Computed values

[OFR2] HfZrTi2N4 [Pmm2]: V/N = 10.6 Å3/atom
[PBEsol] Nb (niobium) [R-3m]: crystallographic density Dx = 8.804 g/cm^3, average nearest-neighbour interatomic distance = 2.776 angstrom, unit-cell parameter a = 4.676 angstrom, length of lattice vector c = 2.776 angstrom, mean distance between the niobium site and the 8 closest atoms = 2.834 angstrom [measured: Nb (bc cubic, Im-3m): density = 8.57 g/cm³ (293 K)]
[MS-PBEl] Ga3NAs2 [I-4m2], +0.5% biaxial strain parallel to (001): computed energy gap = 0.00 eV
[MACE-MPA-0 (machine-learned potential)] TiAu2 [I4/mmm] (remark: without LO-TO splitting): maximum zone-center phonon frequency (no LO-TO splitting) = 201 cm^-1
[MACE-MPA-0 (machine-learned potential)] Cs3ClI2 [P-3m1] (remark: without LO-TO splitting): maximum zone-center phonon frequency (no LO-TO splitting) = 100 cm^-1
[PBEsol] PtAgIn6 [P-6m2]: D(E) averaged from about 0.2 eV below to about 0.2 eV above EF = 0.404 states/eV per atom
[r²SCAN] EuLa2Ga3 [P4/mmm] (remark: without LO-TO splitting): maximum zone-center phonon frequency (no LO-TO splitting) = 125 cm^-1
[optB86b-vdW] SnPbSeTe [C2]: formation energy = -0.41 eV/atom
[r²SCAN] ordered Cd0.5Zn0.5Se [P-4m2], -2% biaxial strain parallel to (001): E_strained − E_unstrained = 4.162 meV atom⁻¹, average in-plane stress (tensile positive) = -1.279 GPa
[r²SCAN] Ti2Bi [I4/mmm], +1% biaxial strain in the (100) plane: V/N = 20.6 Å3/atom
[PBEsol] InGaNSb [Pm], at the lattice parameters of InGaNAs: D(E) averaged from about 0.2 eV below to about 0.2 eV above EF = 0.322 states/eV per atom
[PBEsol] ordered ZnS0.6Te0.4 [C2], +3% axial strain in the [010] direction: E_strained − E_unstrained = 3.295 meV atom⁻¹, uniaxial stress (tension positive) = 1.630 GPa
[WC] Ti3AlC [Pm-3m]: V/N = 14.3 Å3/atom
[MACE-MPA-0 (machine-learned potential)] LiScIrSb [F-43m]: polycrystalline longitudinal sound velocity = 5.196 km/s, transverse wave speed cT in a polycrystalline solid = 2.743 km/s, Debye temperature from elastic wave velocities = 357.2 K
[PET-OMat-S (machine-learned potential)] TiVSi [P4/nmm] (remark: without LO-TO splitting): maximum zone-center phonon frequency (no LO-TO splitting) = 395 cm^-1
[optB86b-vdW] HfTaCSb [P-6m2]: V/N = 16.5 Å3/atom